First-principles data

Compound; Symmetry; System; Method; Remark; Result
β-Si3N4(0001) with 6.0 NH2 and 6.0 NH per nm²; -; "reaction N-H* + Mn(iPr-amd)2 → N-Mn(iPr-amd)* + HiPr-amd (first ligand exchange; iPr-amd = N,N'-diisopropylacetamidinato), 1.50 nm² cell"; r2SCAN+rVV10; not checked against measurements; "reactant adsorption energy (negative if bound) -1.04 eV; energy change on going from the separated reactants to the separated products 0.22 eV; reaction energy at the most stable site found, from separated reactants to separated products -0.08 eV; ΔE_rxn from the separated reactants to the adsorbed products, prior to desorption -0.74 eV; desorption energy of the volatile product 0.96 eV"
Be atom occupying an Zr site in amorphous ZrB₂; -; site average; RPBE on r2SCAN geometries; "not checked against measurements; a learned potential made the glass; some hops differ from the host atom's; sites were chosen for an easy hop of the host's atom"; "binding energy to a neighboring Zr vacancy (positive = attractive) 0.17 eV; activation energy offset from zirconium self-diffusion by vacancy hopping (migration energy difference minus vacancy binding energy) -1.23 eV"
a Si dangling bond (backed by three O) with added NH2 near the interface of SiO2 on Si(110); -; 4.3 Å into the amorphous SiO2 from interface 2; DFT-r2SCAN; "one site in one model; shallow levels aren't counted; a lower structure may be missing"; Fermi-level-independent charge state within the band gap of Si 0.00 e
clean Cu₂O(111) surface; -; ordered monolayer of the carboxylic acid C12H25NO2 (R-COOH → RCOO* + H*, R = 11-aminoundecyl, H* on a surface anion), surface density 4.84 molecules per nm², 3 in each cell; rev-vdW-DF2; "not checked against measurements; a non-stoichiometric surface may be more stable; not every molecule is bonded to the surface; protons moved, so the layer isn't quite the equation's product; includes a rearrangement of the surface"; "average reaction energy per adsorbate (uncoated surface and gas as reference, negative = favourable) -2.23 eV; monolayer formation energy per unit area from the uncoated surface and the gas (negative if favourable) -10.8 eV/nm²"
wurtzite AlN co-doped with Be (12.5% of cation sites) and Hf (12.5% of cation sites); -; fully relaxed, one Al₃₆Be₆Hf₆N₄₈ SQS, uniform switching through the layered hexagonal (P6_3/mmc) structure; DFT-PBEsol; not checked against measurements; "switching barrier Eb 136.3 meV per formula unit; ΔE between final and initial polarization states, E_final − E_initial, with dopants kept on their original sites -2.7 meV per formula unit; half of the polarisation reversal 2P_s along the c-axis 120.7 μC cm⁻²"
amorphous ternary oxide containing indium and zinc in a mole ratio of 1 to 3; -; O atom (bonded to 1 In and 3 Zn at 1.97 to 2.13 Å), defect-free, melt-quenched sample 6; r2SCAN with semicore states; "such values missed their lab check; a learned potential made the glass"; ¹⁷O QCC (C_Q) 2.09 MHz
In_1 on Rh(111); -; -; RPBE; the same calculation in r2SCAN+rVV10 missed its lab check on metal adatoms; E_ads (vs. isolated atom, negative = bound) -2.873 eV
amorphous Ga-Zn oxide (Ga:Zn = 1:2); -; "Ga atom (bonded to 5 O; to 4 O without the defect; 2.68 Å from the defect) at interstitial H (charge -1; as a hydroxyl; nearest metals Zn at 2.5 Å, Zn at 2.6 Å, Ga at 2.7 Å, Zn at 2.7 Å and Ga at 2.7 Å)"; HSE06 on r2SCAN geometries; "such values missed their lab check; a learned potential made the glass; metals trap two of the electrons, and in HSE06 such forms are almost never as stable as charge +1; includes a lasting rearrangement of the glass"; ⁷¹Ga quadrupolar coupling constant C_Q 11.2 MHz
the aqueous cleavage of the Ge-O bond of Ge(OH)3-OSiH3 (a cluster model of SiGe's oxide) by HF; -; 4 further explicit waters, etchant at 1 mol/L, associative path; ωB97M-V/SMD//B3LYP-D4; this method missed its lab check; "maximum Gibbs energy rise from the reactants or any minimum to a later transition state at 25 °C 38.9 kJ/mol; log10(k_Eyring/s⁻¹) per bond at 25 °C with 1 mol/L etchant 6.0; log10 of the bimolecular Eyring rate constant per bond (L mol⁻¹ s⁻¹, 25 °C, dilute limit) 6.0"
amorphous mixed oxide of indium, gallium and zinc in the atomic proportions 10:1:1; -; O atom (bonded to 3 In at 2.09 to 2.21 Å), defect-free, melt-quenched sample 7; r2SCAN with semicore states; "such values missed their lab check; a learned potential made the glass"; ¹⁷O QCC (C_Q) -2.86 MHz
rutile GeO2; P42/mnm; interstitial Ni; DFT-r2SCAN; this charge state isn't settled; "d_min(Ni–O), q = +3 1.77 Å; d_min(Ni–O), q = +2 1.86 Å; d_min(Ni–O), q = +1 1.82 Å"
amorphous SiBCN with 8% H (modelled as Si28B24N54C8H10); -; reaction Si-N + CH3OH → Si-OCH3 + H-N of one molecule with one Si-N bond, at one 1.79 Å bond picked as typical, with the attacked Si bonded to 4 N, and the leaving N to 3 Si at angles of 114° and 132° to the bond; rev-vdW-DF2 on r2SCAN+rVV10 geometries; "the same calculation in r2SCAN+rVV10 missed its lab check on reaction energies; the glass is a bond-switching model; other bonds change too; this glass's gap and easiest reactions may be those of defects; the attacked bond doesn't fully break"; reaction energy relative to the gas-phase molecule and the pristine glass (negative = exothermic) 1.73 eV
monoclinic HfO2; P21/c; Al on Hf's site next to Nb on Hf's site, charge -1, spin 1/2, about C1 symmetry, nucleus: Nb with 7 O at 2.02 to 2.25 Å, part of the defect and with the most spin; DFT-HSE06; "transition-metal guests' couplings missed their lab check; much of the isotropic part may be the PAW potential's error; the PAW potential put a test molecule's isotropic part far off; the orbital term is left out, and may be large"; isotropic hyperfine parameter a(⁹³Nb) -254 MHz
crystalline PdCl₂; Pnnm; etch reaction PdCl2(s) + 2 PEt3(g) → PdCl2(PEt3)2(g); r2SCAN+rVV10; -; overall reaction energy, normalised to the number of atoms removed -2.42 eV
Mg:ZrO₂, tetragonal P42/nmc, 3.12% cation-site substitution with 1.56% compensating and 3.12% additional uncompensated O-site vacancies; -; fully relaxed Zr₃₁MgO₆₁ supercell, one special quasi-random structure; DFT-HSE06; the same calculation in r2SCAN+rVV10 missed its lab check; "⟨ε^S⟩, static relative permittivity 42.9; smallest principal value of εr^S (static) 19.8; intermediate principal static dielectric constant (strain-clamped) 45.6; largest principal low-frequency dielectric constant, clamped (fixed strain) 63.3"
intermetallic Al₂Sc; Fd-3m, #227; freestanding 0.65-nm-thick (111)-oriented thin film, 5-atomic-layer slab, Al-terminated on both sides, unrelaxed spacing of 1.64 Å to the subsurface Sc layer; DFT-r2SCAN; not checked against measurements; "energy per atom relative to the bulk crystal at 0 K (excess atoms referenced to Al metal) 0.331 eV/atom; surface energy per nominal area at 0 K (excess atoms referenced to Al metal) 0.97 J/m^2"
zinc-blende silicon carbide; -; interstitial Ti atom, charge state +4; r2SCAN + T-matrix; "not checked against measurements; the defect's scattering is probably a little low; a charged defect's resonance can depend on the cell's size"; lowest resonance frequency in phonon scattering from the phase shifts, including broad resonances 7.7 THz
antipolar Pbca-Hf₀.₇₅Zr₀.₂₅O₂ with 6.25% of the host cations replaced by gallium and 1.56% of the oxygen sites left vacant to compensate; -; fully relaxed Hf₂₃Zr₇Ga₂O₆₃ supercell, one special quasi-random structure; HSE06 on r2SCAN+rVV10 geometries; not checked against measurements; energy relative to the polar o-phase (Pca2_1) 2.1 meV per formula unit
clean wurtzite ZnO(10-10); -; "surface Zn atom (bonded to 3 O, and to O of the adsorbate; 0.1 Å above the adsorbate-free surface's top heavy atom) beside the adsorbed product of the step MeOH → OMe* + H* (MeOH dissociates at a bond to H), coverage 0.75 × 10¹⁴ cm⁻²"; HSE06 ΔSCF on r2SCAN+rVV10 geometries; "its calibration, in a metal, may not carry over; the product may have lower forms"; Zn 2p3/2 binding energy (referenced to the vacuum level of the adsorbate-free surface, calibrated to one measured line) 1026.26 eV
Sn–O bond cleavage in Sn(OH)₃-OSn(OH)₃ (a cluster model of SnO₂) by HF in aqueous solution; -; microsolvated by 6 extra waters, 1 mol/L etchant, metal binds the entering ligand first; ωB97M-V/SMD//B3LYP-D4; "this method missed its lab check; includes the metal's uptake of water; the metal may hold too few waters; forms with a further bridge, which can be much lower, were left out"; "reactant complex (RC) electronic energy relative to infinitely separated reactants -210.4 kJ/mol; electronic energy ΔE of transition state 1 (2 hydrogen transfers and Sn–F bond formation) referenced to the free reactants -161.7 kJ/mol; electronic energy of INT1 (scissile bond intact, new group other than water bound to the metal) relative to the isolated reactants -237.8 kJ/mol; ΔE(TS2, 2 H transfers) relative to separated reactants -184.3 kJ/mol; ΔE_elec (separated reactants → Int2, bond intact, new metal-bound group other than H2O) -187.4 kJ/mol; electronic energy of the post-reactive complex measured from the reactants at infinite separation -205.1 kJ/mol"
F-terminated Ge(110) with one F per top-layer Ge atom; -; "etch step (*Ge)(*GeF)GeF2 + F(g) → (*Ge)GeF3 + *GeF• (F• breaking the Ge-Ge chain bond; once the site has reacted with 1 F2), in-plane supercell area: 1.36 nm2"; rev-vdW-DF2//r2SCAN+rVV10; not checked against measurements; "energy of reaction, separated reactants to product -3.40 eV; lowest reaction energy found among the sites, separated reactants to product -3.56 eV"
cobalt; P6₃/mmc, #194; (0001) cleavage with Hf replacing Co atoms at the fracture plane, Hf areal density 4.78 nm⁻², i.e. 1 per 4 in-plane primitive cells, uncharged cell, interlayer spacing 1.98 Å at the cut; RPBE on rescaled PBEsol geometries; not checked against measurements; "change in the work of rigid separation from the pure host value, per hafnium atom -0.19 eV; critical cleavage stress σc for rigid separation, estimated at the PBEsol peak-stress opening 26.9 GPa; estimated change in peak cohesive stress (σ_max − σ_max,pure)/σ_max,pure at the PBEsol peak-traction opening -7.0 %"
gaseous SiMe(OSiH3); -; name: methyl(siloxo)silicon; G0W0@ωB97X-D3(BJ)//ωB97X-D3(BJ); not checked against measurements; "binding energy of occupied level 9, counted from the highest, with levels of like energy grouped 22.6 eV; binding energy of occupied level 10, counted from the highest, with levels of like energy grouped 30.7 eV"
amorphous In-Ga-Zn oxide (In:Ga:Zn = 3:2:1); -; "Ga atom (bonded to 4 O; 3.51 Å from the defect) at interstitial H (charge +1; as a hydroxyl; nearest metals Zn at 2.4 Å, In at 2.6 Å, Zn at 2.8 Å, Ga at 3.2 Å and Ga at 3.4 Å)"; DFT-r2SCAN; "not checked against measurements; a learned potential made the glass; without the cell's charged background, about 0.2 eV higher per unit of positive charge; with the core hole its sign may differ"; "Ga 1s BE shift (initial state only) vs. mean Ga BE of the defect-free film 0.43 eV; initial-state Ga 1s core-level binding energy shift relative to the same atom in the defect-free structure 0.01 eV"
wurtzite AlN; P63mc; Be on Al's site next to Sc on Al's site, charge +1, spin 1, about C1 symmetry, nucleus: Al with 4 N at 1.87 to 1.89 Å, 1.89 Å from the atom with the most spin; r2SCAN on HSE06 geometries; -; "²⁷Al CQ 4.47 MHz; spin density integrated over the atom's Voronoi cell -0.003 electrons"
OH-bearing amorphous Al₂O₃, rearranged; -; recoil ejection of Al(OH) from the surface, COM kick to Al(OH) along the outward normal, E_recoil = 17.14 eV, 3 Al-O bonds to slab, group's Al at depth 1.63 Å from topmost atom, A_cell = 1.11 nm², T = 0 K, one run; r2SCAN molecular dynamics; a learned potential made the glass; "polar emission angle of Al(OH)₂ on clearing the surface 32 °; E_trans,∥(Al(OH)₂) on clearing the surface 0.54 eV; kinetic energy of Al(OH)₂ in its center-of-mass frame as it clears the surface 2.55 eV; kinetic energy Ek of the slab as the Al(OH)₂ comes free of the surface 1.50 eV; max. displacement in the slab as the Al(OH)₂ group gets clear 1.15 Å"
gaseous Ga2(C5H4N)2(Me)4 in the saturated vapor over solid Ga2(C5H4N)2(Me)4 (C5H4N has SMILES [c-]1ccccn1); -; ordered representation of a disordered molecular crystal, in space group C2/c, primitive cell containing 4 formula units; PBE0-D4//rev-vdW-DF2; "the same calculation in rev-vdW-DF2 missed its lab check on differences between like compounds; melting and decomposition are ignored; this method overstates metal-organics' vapor pressures, on average over tenfold"; mole fraction in the saturated vapor at a total pressure of 1 Torr 1
SiHCl₃* → SiCl₃* + H* on NbSi₂(10-12), Si-terminated, 3.9 N(CH₃)₂ nm⁻² precoverage; -; periodic surface cell of 1.53 square nanometres; rev-vdW-DF2; "this method missed its lab check on clean surfaces' barriers; the surface itself rearranges; the barrier may be too low, as DFT didn't follow the whole path"; "activation barrier relative to the adsorbed reactant 0.89 eV; ETS relative to the gas-phase reactant 0.49 eV"
tantalum hemicarbide; P-3m1, #164; migration of the Cl interstitial, in its stable configuration Cl displaces C and occupies its site, in the direction of fastest diffusion, which lies in the (001) plane; PBEsol + harmonic transition-state theory on rescaled r2SCAN geometries and vibrations; "not checked against measurements; the lowest interstitial has a host atom off its site, which may take a high barrier to reach; in the undisturbed crystal it would dissolve less, bind to vacancies more strongly and perhaps move faster; one saddle of the network is mostly a move of host atoms, with an assumed prefactor; one hop wasn't confirmed by a DFT saddle, so a barrier may be higher; most of the impurity would be trapped at vacancies, so a measured diffusivity would be lower; reaching this path from the most stable site may cost more"; "log10 of the diffusion coefficient in m²/s at 100 °C -43.2; log10 of the diffusion coefficient in m²/s at 400 °C -27.2; log10 of the diffusion coefficient in m²/s at 800 °C -19.9; effective activation energy of diffusivity, −kB d(ln D)/d(1/T), at 400 °C 2.65 eV; log₁₀ of the diffusivity prefactor in m²/s at 400 °C -7.4"
zinc-blende GaP; F-43m; Cd on Ga's site next to interstitial H, charge 0, atom: P with 1 H at 1.40 Å and 3 Ga at 2.36 Å, 1.4 Å from the defect; HSE06 ΔSCF on r2SCAN geometries; "such values missed their lab check, which had only other elements; one k-point can split like atoms by about 0.3 eV"; ΔBE(P 2p) vs. defect-free bulk 0.63 eV
amorphous mixed oxide of indium, gallium and zinc in the atomic proportions 5:1:6; -; "Zn atom (bonded to 4 O; 3.08 Å from the defect) at an O vacancy holding two H (charge +2; as one H on metal and a hydroxyl; the missing O was bonded to 1 In and 2 Zn; nearest metals Zn at 1.9 Å, Zn at 2.0 Å, In at 2.2 Å, Zn at 2.7 Å and Zn at 3.1 Å)"; DFT-r2SCAN; "such values missed their lab check; a learned potential made the glass"; "zinc-67 quadrupolar coupling C_Q 22.4 MHz; ηQ 0.41"
single interstitial Mo atom in a-CaMgSi₂O₆; -; net charge 0, mean of per-cell minimum-energy sites; DFT-r2SCAN; "this method missed its lab check; a learned potential made the glass"; nearest-neighbor distance of Mo 2.00 Å